First-principles data

r²SCAN+rVV10 run on MeOH adsorbed on GaAs(100)-(2×2), ending in As dimers with one H each, intact molecule, surface coverage 0.78 nm^-2 finished: net charge of the adsorbed species by Bader partitioning = -0.05 e, ΔE_vac on adsorption = -0.25 eV
r²SCAN+rVV10 run on polar orthorhombic (Pca21) ZrO2 with Mg on 3.12% of the cation sites, compensating vacancies on 1.56% of the O sites and uncompensated vacancies on 1.56% of the O sites, stress-free, one quasi-random Zr31MgO62 cell finished: effective coordination number of Mg = 5.5, average bond length of Mg = 2.108 Å, effective coordination number of Zr = 6.6, average bond length of Zr = 2.142 Å, effective coordination number of O = 3.4, average bond length of O = 2.140 Å
r²SCAN+rVV10 run on porous OSG (SiCOH) network of composition Si27C18O45H54 with three Si atoms for every two methyl groups, reaction Si-O + H2S → Si-SH + H-O of one molecule with one Si-O bond, one site chosen for a low-lying TS, d(Si–O) = 1.61 Å, ∠Si–O–Si = 146°, 4 O on the attacked Si, 2 Si on the leaving O (remark: the glass is a bond-switching model; rough, as the saddle's unstable mode wasn't resolved) finished: ZPE correction to the TS energy (relative to the gas-phase molecule and the empty glass) = 0.10 eV
PBEsol + non-self-consistent spin-orbit coupling on rescaled r²SCAN geometries run on cubic purple gold (space group Fm-3m), substrate-free layer, 2.34 nm thick, parallel to the (110) plane, number of atomic layers N = 11 finished: Fermi-level DOS per atom = 0.326 states/(eV atom)
r2SCAN run on a-In-Zn-O (cation ratio In:Zn = 1:2), O atom (bonded to 4 Zn; 2.78 Å from the defect) at interstitial H (charge -1; as H on metal; nearest metals Zn at 1.9 Å, In at 1.9 Å, Zn at 1.9 Å, Zn at 3.2 Å and Zn at 3.2 Å) (remark: not checked against measurements; a learned potential made the glass; usually not the lowest form at this charge; includes a lasting rearrangement of the glass; without the cell's charged background, about 0.2 eV higher per unit of positive charge; with the core hole its sign may differ) finished: initial-state O 1s core-level shift (CLS) from the mean O binding energy in the defect-free film = 0.04 eV, initial-state O 1s core-level binding energy shift relative to the same atom in the defect-free structure = -0.17 eV
PBEsol run on amorphous SiO2 with 4.1 OH per nm², band of the rock of CH3 bonded to O (2 modes per cell) at the reacting site after the step O-H* + SiMe3(OMe) → O-SiMe2(OMe)* + CH4, 1.5 nm² cell (remark: such values missed their lab check in r2SCAN+rVV10; one small patch, and a learned potential made the glass; the product may have lower forms) finished: intensity-weighted mean harmonic frequency = 1155 cm^-1
CCSD(T)//ωB97X-D3(BJ) run on protonolysis reaction Sn(CH3)4(g) + CH3OH(g) → Sn(CH3O)(CH3)3(g) + CH4(g) (remark: the same calculation in ωB97M-V missed its lab check on activation energies; its basis overbinds saddles with such heavy atoms, so the barrier is probably too low) finished: activation enthalpy ΔH‡ at 298 K for the singlet pathway from isolated reactants = 131.9 kJ mol⁻¹
harmonic transition-state theory on rev-vdW-DF2 run on the reaction MoO2Br2* → MoOBr2* + O* on Mo(321) precovered with 12.6 NH per nm², 1.11 nm² cell (remark: this method missed its lab check on clean surfaces' barriers; the barrier may be far too high, as the top wasn't joined to the reactant; no saddle, as the path falls straight to the products; may be too fast, as any rise to the separated fragments isn't counted) finished: log10 of the reactive sticking coefficient at 300 °C, neglecting site blocking by the layer = 0.0
binary-encounter-Bethe (BEB) theory on G0W0 levels//ωB97X-D3(BJ) run on gaseous Si(NMe2)3(OH), name: tris(dimethylamino)(hydroxy)silane (remark: not checked against measurements) finished: E(σ_max) for electron-impact ionization = 74 eV
r²SCAN+rVV10 run on tetragonal ordered Ga0.5Al0.5Sb (space group P-4m2), Rh at the Ga position (Rh_{Ga}), alloy with ordered site occupancies (remark: this charge state isn't settled) finished: shortest Rh–Sb bond length, q = 0 = 2.54 Å, Rh displacement from the ideal lattice site, charge state 0 = 0.23 Å, shortest Rh–Sb bond length, q = -1 = 2.55 Å, Rh displacement from the ideal lattice site, charge state -1 = 0.17 Å
HSE06 on r²SCAN geometries run on a-In-Zn-O (cation ratio In:Zn = 5:1), In atom (bonded to 5 O; to 6 O without the defect; 3.92 Å from the defect) at an O vacancy holding one H (charge -1; as H on metal; the missing O was bonded to 4 In; nearest metals In at 1.9 Å, In at 2.0 Å, In at 2.3 Å, In at 2.9 Å and Zn at 3.7 Å) (remark: such values missed their lab check, which had only other elements; a learned potential made the glass; it may ionize in a larger cell; metals trap two of the electrons, and in HSE06 such forms are almost never as stable as charge +1) finished: nuclear quadrupole interaction constant C_Q(¹¹⁵In) = -301 MHz
r²SCAN+rVV10 run on SiH2Cl2 adsorbed on the β-Si3N4(0001) surface bearing 6.0 Cl and 6.0 NH groups per nm², intact molecule, surface coverage 0.67 nm^-2 finished: net charge of the adsorbed species by Bader partitioning = 0.00 e, ΔE_vac on adsorption = -0.20 eV